Computed values

ordered Ge₀.₂₅Si₀.₇₅O₂ (space group C2/m); r²SCAN; hole mass (harmonic mean over directions): 1.268 m_e